First-principles data

With HSE03, we obtain for monoclinic GeSi2C3 [Cm] (biaxial ε∥ = +2%, (001) plane) a calculated smallest valence-to-conduction band gap at the same k-point of 2.249 eV. With WC, we obtain for monoclinic ZnHgCdMgTe4 [Pm] a calculated smallest valence-to-conduction band gap at the same k-point of 0.609 eV. Calculations on orthorhombic Al3Co6Cr2V [Immm] with r2SCAN yield a DOS within ~0.4 eV of EF of 0.540 states/eV per atom, a spin polarisation in the vicinity of the Fermi level of 81.51 %, a highest zone-center phonon frequency of the computed cell of 388.2 cm⁻¹, a largest single-site spin moment (m_max) of 1.969 Bohr magnetons and an excess enthalpy over a mechanical mixture of Fm-3m CrCo2Al and Fm-3m VCo2Al of -16.58 meV per atom. Calculations on cubic InNb6Mo [Pm-3] with r2SCAN (remark: doubtful) yield a DOS within ~0.2 eV of EF of 0.722 states/eV per atom. With HSE06, we obtain for hexagonal GaYCO [P63mc] a calculated Eg of 2.49 eV. With PET-OMat-S (machine-learned potential), we obtain for antiperovskite CuNi3N a ΔEf of -0.02 eV/atom. With r2SCAN, we obtain for trigonal Hf2MoC3 [P3m1] a lowest optical phonon frequency at Γ (imaginary shown as negative) of 59.90 cm⁻¹. Calculations on tetragonal Al8NiTi2 [P4/mmm] with r²SCAN+SOC yield a DOS within ~0.4 eV of EF of 0.451 states/eV per atom. Calculations on Ti4IrAg [P4/mmm] with LDA (VWN) yield a DOS within ~0.2 eV of EF of 0.555 states/eV per atom. Calculations on trigonal BiTa2K3O9 [P-3m1] (biaxial ε∥ = +2.25%, (0001) plane) with HISS yield a calculated Eg of 3.84 eV. With PBEsol, we obtain for triclinic NbCsOBrCl3 [P1] an isotropic shear modulus μ (Hill approximation) of 6.44 GPa, a modulus of elasticity (Hill average) of 15.38 GPa, a Poisson's ratio νH in the Hill approximation of 0.195, a speed of sound (longitudinal, polycrystalline) of 2.185 km s⁻¹ and a speed of sound (shear waves, polycrystal) of 1.346 km s⁻¹. Calculations on monoclinic Mg4PbTe2SSe2 [Cm] with PBEsol yield a static dielectric constant ε0 of 31.6. With HSE06, we obtain for triclinic ZnAgPd2 [P-1] a DOS within ~0.4 eV of EF of 0.303 states/eV per atom. Calculations on orthorhombic Au4Pd6LaCa [Immm] with r2SCAN yield a DOS within ~0.4 eV of EF of 0.433 states/eV per atom, an isotropic shear modulus μ (Hill approximation) of 48.79 GPa, a modulus of elasticity (Hill average) of 129.8 GPa, a Poisson's ratio νH in the Hill approximation of 0.330, a speed of sound (longitudinal, polycrystalline) of 4.079 km s⁻¹ and a speed of sound (shear waves, polycrystal) of 2.055 km s⁻¹. Calculations on BaSrAl2Ga2O8 [P-3] (+1% biaxial strain in the (0001) plane) with PET-MAD-S 1.6 (machine-learned potential) yield an atomic volume of 14.2 Å3/atom. Calculations on YZrIr2Al [I-4m2] with HSE06 yield a calculated Eg of 0.00 eV.